DFT results

* AuCuRb2I2Br4 (Fmmm): hybrid DFT (HSE06) heat of formation -1.0 eV/atom
* YbCs2Cl4 (I4/mmm), (100) surface plane, 10.6 Å film: DFT (r2SCAN) surface energy σ 0.2 J m⁻²
* Al8Fe5 (I-43m), point defect Co(Fe) (12-fold site), 1 in 10: DFT (r2SCAN) unit cell dimension a 8.770 Å, average distance from the dopant site to its 12 nearest neighbors 2.580 Å, atomic volume change ΔΩ/Ω0 -0.192 %
* orthorhombic VInO4, point defect Sc(V), 1 in 6: DFT-PBEsol substitutional energy 3.6 eV
* Fe5O8 (C2/m), (100) surface plane, 9.5 Å film: HSE12s net magnetization 1.4 Bohr magnetons per atom
* Zn6Zr2Sc, (10-10)-cut slab, about 13 Å thick ({11-20} on the underlying hexagonal axes): BEEF-vdW WF 4.5 eV
* ZnAgPS4 (I-4): GAM (remark: doubtful) electron band mass 2.21 m₀
* Ni2Ir8V (C2/m), (100) surface plane, 19.5 Å film: vdW-DF2 (remark: doubtful: it includes the strain energy of another functional's geometry) surface energy σ 2.3 J m⁻²